Calculated properties

## gaseous LaCl2(NMe2)⁻, doublet, anion of: dichloro(dimethylamido)lanthanum
ωB97X-D3(BJ) results
La-Cl distance (center to ligand): 2.690 Å
La-N distance: 2.294 Å
Cl-La-Cl angle: 119 degrees
Cl-La-N angle: 108 degrees

## cubic Ta (Im-3m), one-dimensional strain normal to (110), laterally clamped
GGA-PBEsol results
remark: past the first instability in r2SCAN
true tensile stress (at 27% tensile strain): 36.0 GPa
true tensile stress (at 30% tensile strain): 36.5 GPa
true tensile stress (at 33% tensile strain): 36.7 GPa
true tensile stress (at 36% tensile strain): 36.4 GPa
true tensile stress (at 39% tensile strain): 35.8 GPa

## initially bare Ge(100), with buckled dimers (p(2×2)), after adsorbing 0.8 HCl per nm², reaction HCl(g) → HCl(surface, split or whole), 1.28 nm² cell
HSE06//r²SCAN+rVV10 results
remark: r2SCAN+rVV10 missed its lab check on metals
mean reaction energy (from zero up to this coverage): -1.74 eV

## W (110), bare, tetrakis(dimethylamido)hafnium adsorbed on a full inhibitor layer of benzaldehyde (bound by benzaldehyde → C7H5O* + ½ H2; 2.0 per nm²), 1.48 nm² supercell
transition-state theory on r²SCAN+rVV10 results
remark: not checked against measurements; with estimated vibrations
log10 of the rate constant of molecular desorption in s⁻¹ (150 °C): 11.3

## dissociation of adsorbed SiCl3CH3 into adsorbed SiCl2CH3 and Cl on the Co/Si-terminated CoSi(100) surface
harmonic transition-state theory on optB88-vdW//rev-vdW-DF2 results
remark: the same calculation in rev-vdW-DF2 missed its lab check on barriers; DFT didn't follow the whole path
log10 of the backward rate constant in s⁻¹ (300 °C, per site at unit coverages): 1.5
log10 of the reaction probability per collision from the gas (300 °C): -0.9

## fragmentation of MgCl into magnesium and chlorine atoms in the vapor phase
PBE0-D3(BJ)//ωB97X-D3(BJ) results
remark: not checked against measurements
bond dissociation energy at 0 K: 3.30 eV

## the gas-phase dissociative electron attachment e⁻ + ZrF(NH2) → Zr(NH2) + F⁻
ωB97M-V//ωB97X-D3(BJ) results
remark: not checked against measurements; a ground state's spin is unsure
thermochemical threshold energy at 0 K: 3.25 eV

## HfO2 with the monoclinic P21/c structure, Mg acceptors on 9.38% of the cation sublattice, O-site vacancies (4.69%) providing charge compensation, zero stress, one Hf29Mg3O61 special quasirandom structure (SQS)
r²SCAN+rVV10 results
monoclinic angle: 99.2 degrees
volume per cation site: 34.04 Å³